Simulation summary

HSE06 on r²SCAN geometries gives an O atom (bonded to 3 Ga; 3.40 Å from the defect) at an O vacancy (charge +2; the missing O was bonded to 3 Ga; nearest metals Ga at 1.7 Å, Ga at 2.1 Å, Ga at 2.8 Å, Ga at 3.1 Å and Ga at 3.6 Å) in amorphous Ga<sub>2</sub>O<sub>3</sub> (remark: such values missed their lab check; a learned potential made the glass; includes a lasting rearrangement of the glass) an electric quadrupole coupling constant C_Q of the O-17 nucleus of 5.53 MHz.
DFT-r2SCAN predicts that the magnesium-beryllium pair (Mg<sub>Ga</sub>–Be<sub>i</sub>) in hexagonal GaN (charge +1, atom: Mg with 4 N at 1.95 to 2.11 Å and 1 Be at 2.26 Å, part of the defect) has a ground-state Bader charge of Mg of 1.61 e.
DD-PBE0 on HSE06 geometries predicts that the magnesium-hydrogen pair (Mg<sub>Al</sub>–H<sub>i</sub>) in wurtzite AlN in P6<sub>3</sub>mc (spin-1/2 center with charge +1, near-Cs symmetry) has a N↑ − N↓ summed over all Al atoms of -0.01 electrons, a N↑ − N↓ summed over all H atoms of 0.00 electrons, a N↑ − N↓ summed over all Mg atoms of 0.02 electrons and a N↑ − N↓ summed over all N atoms of 0.98 electrons.
DFT-r2SCAN predicts that an In atom (bonded to 6 O; 3.40 Å from the defect) at an O vacancy holding one H (charge +1; as H on metal; the missing O was bonded to 2 In and 1 Ga; nearest metals In at 1.9 Å, Ga at 2.0 Å, In at 2.5 Å, In at 3.4 Å and In at 3.4 Å) in amorphous In-Ga oxide (In:Ga = 2:1) (remark: such values missed their lab check, which had only other elements; a learned potential made the glass) has a ¹¹⁵In quadrupolar coupling constant C_Q of 124 MHz and an EFG asymmetry parameter η of 0.09.
HSE06-D3(BJ)//r²SCAN+rVV10 gives the etch step (*Ge)2(*GeH)GeCl + HCl(g) → (*Ge)2GeCl2 + *GeH2 (HCl breaking the Ge-Ge dimer bond) on Ge(100)-(2×1):H with one H per dimer atom (simulation box with 1.28 nm² in-plane area) (remark: r2SCAN+rVV10 missed its lab check on barriers) a forward barrier from the adsorbed state of 1.63 eV, a barrier height relative to the separated reactants of 1.34 eV and a reverse barrier of 1.44 eV.
PBEsol ΔSCF on r²SCAN+rVV10 geometries predicts that an O atom (bonded to H and C; donating an H bond to O) of intact adsorbed HCOOH on aminated monoclinic HfO2(001), with 3.8 bridging NH2 and 3.8 bridging OH per nm² (coverage 0.95 per nm²) (remark: its lab check passed, but had no case like this; the surface is metastable, as it has a lower form; at best metastable, as a reacted form is lower) has a BE(O 1s) relative to E<sub>vac</sub> of the surface prior to adsorption (single-line experimental calibration) of 538.68 eV and an O 1s binding energy shift relative to the substrate peak of 3.87 eV.
DFT-HSE06 predicts that an yttrium-on-zirconium substitution (YZr) in baddeleyite (ZrO<sub>2</sub>) (+1 charge state, S = 1, near-C1 symmetry) (remark: a lower, rearranged state exists) has a N↑ − N↓ summed over all O atoms of 2.07 electrons, a N↑ − N↓ summed over all Y atoms of -0.01 electrons and a N↑ − N↓ summed over all Zr atoms of -0.07 electrons.
DFT-HSE06 predicts that the arsenic-gallium pair (AsSi–GaSi) in alpha-quartz SiO<sub>2</sub> in P3<sub>2</sub>21 (charge +1, spin 1/2, about C1 symmetry, nucleus: Ga with 4 O at 1.75 to 1.94 Å, part of the defect, 1.94 Å from the atom with the most spin) (remark: HSE06, which gave the structure, may spread the hole too far; the sign means little, as η is near 1) has a ⁶⁹Ga quadrupole coupling constant of -48.9 MHz and an EFG asymmetry parameter η of 0.94.